compound	space group	system	functional	remark	result
C6H14Cl2N2O2Zn	P-1, triclinic	at a pressure of 3 GPa	RS-DDH	-	theoretical direct band gap 7.298 eV
As2 Ru2 Se1 Te1	P-1, triclinic	-	MS-B86bl	-	electron effective mass m* 0.90 m_0
Mo15 Ta1	Pm-3m, cubic	(001) plane strained biaxially by +1.5%	DFT-r2SCAN	-	D_calc 10.45 g cm⁻³; mean nearest-neighbour (NN) spacing 2.747 Å; minimum first-shell coordination distance d_min of Ta 2.772 Å; longest Ta–X distance (X = first-shell neighbor) 2.772 Å; out-of-plane strain ε⊥ for the (001) orientation -0.841 %
C4 O1 S5	Pc, monoclinic	at a pressure of 2 GPa	r2SCAN+D4	-	electron effective mass m* 1.50 m_0
Au1 Bi1 F6	Fm-3m, cubic	-	SevenNet-l3i5 (machine-learned potential)	-	elastic stiffness coefficient c11 75.39 GPa; elastic stiffness coefficient c12 76.60 GPa; elastic stiffness coefficient c44 6.25 GPa
Al4 Fe5 Sn1	P4/mmm, tetragonal	cell parameters taken from Fe5GaAl4	DFT-PBEsol	doubtful	MAE per atom (> 0 for easy axis) 0.014 meV per atom; uniaxial magnetocrystalline anisotropy constant Ku (positive for easy axis) 0.188 MJ/m³
H7 Sr1 Ta1	P21/m, monoclinic	at a pressure of 6 GPa	DFT-HSE06	-	longest Ta–X distance (X = first-shell neighbor) 2.001 Å; ΔV/V -9.824 %
Au2 Ca5	C2/c, monoclinic	-2.4% uniaxial deformation along [010]	DFT-r2SCAN	-	average DOS within approximately ±0.4 eV of the Fermi level 0.788 states/eV per atom; E_strain 1.756 meV per atom; σ (uniaxial, tension positive) -0.685 GPa
As2 Ga2 In1 N1	P3m1, trigonal	-	DFT (LDA)	-	average DOS within approximately ±0.4 eV of the Fermi level 0.139 states/eV per atom
As1 Mg6 Pb1 Pd8	P2/m, monoclinic	-	MS-B86bl	doubtful: it includes the strain energy of another functional's geometry	enthalpy of formation -0.62 eV atom⁻¹
O6 Sr1 W2	C2/m, monoclinic	-	PET-MAD-S 1.6 (machine-learned potential)	without LO-TO splitting	highest phonon wavenumber at q = 0 (without LO–TO splitting) 768 cm⁻¹
C5 Si4 Zr1	P3m1, trigonal	-	PET-MAD-S 1.6 (machine-learned potential)	without LO-TO splitting	highest phonon wavenumber at q = 0 (without LO–TO splitting) 895 cm⁻¹
Ca1 Cl8 Mg1 Sr2	Cmmm, orthorhombic	(100) plane strained biaxially by +1%	DFT-r2SCAN	-	E_strain 0.995 meV per atom; mean in-plane stress (negative in compression) 0.705 GPa
Mn2OsSi	F-43m	-	SevenNet-l3i5 (machine-learned potential)	without LO-TO splitting	highest phonon wavenumber at q = 0 (without LO–TO splitting) 284 cm⁻¹
RbIn2TiCl6	R3	+1.5% biaxial strain in the (0001) plane, other dimensions held	DFT-HSE06	-	net spin moment 0.10 Bohr magnetons per atom
Mn2AlGa	P4/mmm	-	DFT (LDA)	-	mL (most magnetic element) 0.041 μB